Computed values

| crystal | space group | method | E_f [eV per atom] |
|---|---|---|---|
| Ti6MnSn2 | P-62m | r²SCAN | -0.26 |
| CdFe2S4 | I-42m | r²SCAN+rVV10 | -0.52 |
| Mn2Te2Se | P-3m1 | r²SCAN+rVV10 | -0.61 |
| GeSi2Te5 | P2_1/c | r²SCAN+rVV10 | -0.05 |